DFT results

Si27C18O45H54 model of organosilicate glass (SiCOH) with a methyl-to-silicon ratio of 2:3, one CO molecule, single-cell bottleneck, center-to-nearest-atom distance 1.91 Å in the pristine glass, closest approach 2.48 Å between C and H / rev-vdW-DF2 on r2SCAN+rVV10 geometries (remark: not checked against measurements; the glass is a bond-switching model; the top is approximate, as no saddle converged) / barrier to permeation (highest point of the easiest path through the glass, relative to the free gas) -0.01 eV / barrier to diffusion (highest point of the easiest path through the glass, relative to the lowest site) 0.21 eV
Ga2O3 (C2/m, #12), slip on (001) with slip vector [010], slip between neighbouring atomic layers 0.72 Å apart, cell setting with b < c < a / LDA on r2SCAN geometries (remark: not checked against measurements) / unstable stacking fault energy (relaxed only along the normal) 683 mJ/m²
polar orthorhombic HfO2 (space group 29) with a cation-site Ti fraction of 12.5%, stress-free, one Hf28Ti4O64 SQS, monodomain, 1 = long axis, 3 = polarization direction with fluorite as the nonpolar reference / DFT-LDA (remark: not checked against measurements; functionals disagree widely) / piezoelectric constant d33 -2.3 pm/V / piezoelectric constant d33,f of a clamped film (along c) -3.99 pm/V
isolated neutral O–W diatomic system, interaction energy as a fraction of the bare internuclear repulsion, lowest state identified / scalar-relativistic r2SCAN (remark: not checked against measurements) / screening function (0.2 Å apart) 0.218 / screening function (0.25 Å apart) 0.166 / screening function (0.3 Å apart) 0.130 / screening function (0.35 Å apart) 0.101 / screening function (0.4 Å apart) 0.0791 / screening function (0.45 Å apart) 0.0630
amorphous Al2O3 with 7.2×10¹⁴ F atoms/cm², ligand transfer F* + SiCl3(CH3) → Cl* + SiFCl2(CH3), which hands Cl to a top Al atom (originally bonded to 2 O and 2 F), 1.11 nm² supercell / transition-state theory on rev-vdW-DF2//r2SCAN+rVV10 (remark: r2SCAN+rVV10 missed its lab check on barriers; one patch of a glass that a learned potential made; the barrier may be largely the molecule's release from another site; the surface is metastable, as it has a lower form) / log10 of the rate of crossing the barrier in s⁻¹ (from the gas at 1 Torr, per free site, 150 °C) -1.6 / log10 of the rate of crossing the barrier in s⁻¹ (from the gas at 1 Torr, per free site, 250 °C) -1.3 / log10 of the rate of crossing the barrier in s⁻¹ (from the gas at 1 Torr, per free site, 350 °C) -1.0 / log10 of the rate constant of crossing the barrier in s⁻¹ (from the adsorbed state, 150 °C) 3.6 / log10 of the rate constant of crossing the barrier in s⁻¹ (from the adsorbed state, 250 °C) 5.1 / log10 of the rate constant of crossing the barrier in s⁻¹ (from the adsorbed state, 350 °C) 6.2
thermal ALD of IrSi on Si-terminated IrSi(011) (axes b < a < c) from Ir(CH2CHCH2)3, then Si2Cl6, then H2, doses: 10 Pa for 2 s then 100 Pa for 10 s then 100 Pa for 10 s, with 5 s purges / a mean-field microkinetic model on r2SCAN+rVV10//rev-vdW-DF2 (worse than guessing on published processes) (remark: this model missed its lab check; growth from the precursor alone may be false; the model has no sink for the precursor's carbon, so any that stays limits growth; no growth of IrSi; that may be false, as this functional puts deposition too far uphill) / net Ir growth per cycle (200 °C) 0.00 atoms/nm² / net Si growth per cycle (200 °C) 0.00 atoms/nm²
lone zinc atom on a free-standing one-layer 1H-NbS2 membrane with one missing S atom in the top face / RPBE on rev-vdW-DF2 geometries (remark: the same calculation in r2SCAN+rVV10 missed its lab check) / binding energy (at its deepest site, against the free atom, positive if bound) 0.66 eV / energy relative to the free atom (at the transition state for passing through) 1.97 eV / energy relative to an adatom on the pristine sheet (at its deepest site) -0.04 eV / energy relative to an adatom on the pristine sheet (at the transition state for passing through) 2.59 eV
a 4-atom Co cluster on bare monoclinic HfO2(-111), unreacted with the surface / GGA-PBEsol (remark: the same calculation in r2SCAN+rVV10 missed its lab check) / energy of the heaped or upright form less the flat-lying form -0.12 eV
the 180° domain wall on (010) in polar orthorhombic (Pca21) ZrO2, with the tetragonal pattern reversed and the polar layers in register, which is locally Pbca, strained across the polar axis by -1.5% along a and 0% along b / r2SCAN+rVV10 (remark: not checked against measurements) / calculated band gap (of a single domain, on the supercell's k-mesh) 4.43 eV / calculated band gap (with the walls, on the supercell's k-mesh) 4.35 eV / valence band edge relative to a single domain's -0.01 eV / conduction band edge relative to a single domain's -0.08 eV
clean C54-TiSi2(001), B atom (in B2H6; bonded to 3 H, and to Si and Ti of the surface) of reacted B2H6 (rearranged), coverage 0.64 × 10¹⁴ cm⁻² / r2SCAN on r2SCAN+rVV10 geometries (remark: the thin slab distorts; the surface is metastable, as it has a lower form; other products may be lower) / Bader charge of B (ground state) 0.78 e / Bader charge of B (with the core hole, counting its charge) -0.57 e / adsorbate's gain of Bader electrons with the core hole (which overstates the charge transfer) 0.75
amorphous InGaZnO4 (cooled at 270 K/ps), H atom (neighbours Ga at 1.71 Å (which has 4 O), In at 1.97 Å (5 O); nearest O at 2.42 and 2.52 Å) at an O vacancy holding one H (charge +1; as H on metal; the missing O was bonded to 2 In and 2 Ga; nearest metals Ga at 1.8 Å, In at 2.1 Å, Ga at 2.3 Å, In at 2.5 Å and In at 3.6 Å) / r²SCAN (remark: such values missed their lab check, which had only other elements; a learned potential made the glass) / quadrupole coupling C_Q of ²H 0.074 MHz / field-gradient asymmetry η 0.05
CaSi (Cmcm, #63), silicon-on-calcium-site plus calcium monovacancy pair / r²SCAN (remark: this method missed its lab check on diffusion in compounds; uses lower magnetic states in which it wasn't relaxed) / effective formation energy (stoichiometric crystal at 300 °C) 3.58 eV
adsorbed Ta(CO)3 on Si-terminated TaSi2(10-12) / rev-vdW-DF2 (remark: this method missed its lab check) / formation energy (against Ta(s), CH4(g), H2O(g) and H2(g)) 4.11 eV
clean Mo(110) vs. amorphous SiO2 with 4.1 OH/nm², initial uptake of MoO2Cl2 after the inhibitor butyl(dimethylamino)dimethylsilane (100 Pa; a layer with a one-molecule gap in each cell wherever it stays), P_prec = 10 Pa / transition-state theory on r2SCAN+rVV10 (no better than guessing on published processes) (remark: this method missed its lab check on sticking probabilities; first steps on ideal surfaces, not a film's selectivity; one patch of a glass that a learned potential made; the slab has a lower form; this approach missed its lab check on selectivity; uptake on Mo(110) is rough; uptake on SiO2 may be too high) / log10 of the uptake rate on Mo(110) over that on SiO2 (250 °C) 5.2 / log10 of the uptake rate on Mo(110) over that on SiO2 (400 °C) 5.1
amorphous SiO2 after drying, with exposed, strained Si and a free OH coverage of 1.4 per nm², reaction BCl3 → BCl2* + Cl*, surface cell area 1.45 nm² / ωB97M-V//r2SCAN+rVV10 (remark: not checked against measurements; one patch of a glass that a learned potential made; the slab has a lower form) / reaction energy (from the separated reactants to the adsorbed products) -2.02 eV
wurtzite AlN with Li on 12.5% of the cation sites and Ta on 12.5% of the cation sites, stress-free, one quasi-random Al36Li6Ta6N48 cell, single domain / r2SCAN+rVV10 (remark: this method missed its lab check; the gap is narrow, which makes responses unsure) / piezoelectric constant d33 15.7 pm/V / piezoelectric constant d31 -5.5 pm/V / piezoelectric constant d15 -2.1 pm/V / piezoelectric constant d33,f of a clamped film (along c) 9.71 pm/V